Calculated properties

DFT-PBE gives monoclinic Co3NiHfZrSi4 (P2, No. 3) (remark: doubtful: it includes the strain energy of another functional's geometry) a formation energy of -0.7 eV per atom.
PET-OMat-S (machine-learned potential) gives a neutral missing vanadium atom (Va_V) in cubic VGe3 (Pm-3n, No. 223) (32-atom cell, Ge-rich growth conditions) a formation energy of 1.5 eV.
PBE+D3(BJ) predicts that a sheet of monoclinic ordered Sn0.5Ge0.5Se2 (C2/m, No. 12) (1L) has an electron affinity of 5.5 eV.
DFT-PBEsol predicts that Hf-site Sc (Sc_Hf) in C15 HfZn2 (on 1 of 8 sublattice sites) has a lattice constant a of 7.230 Å, a mean distance from the doped site to its 16 nearest neighbours of 3.038 Å and a change in volume per atom of 0.265 %.
DFT-PBEsol predicts that hexagonal TiNb4AlC2 (P-6m2, No. 187) has a formation energy of -0.5 eV per atom.
HSE06@PBE predicts that an yttrium orthoaluminate perovskite(100) slab (10.7 Å thick) has an electron affinity of 2.3 eV.
DFT-PBEsol predicts that tetragonal Co2NiPtSi8 (I4/mmm, No. 139) has a formation energy of -0.5 eV per atom.
DFT (r2SCAN) gives orthorhombic CsRb3Na2O6 (Pmm2, No. 25) a hole mass (harmonic mean over directions) of 5.087 m_e.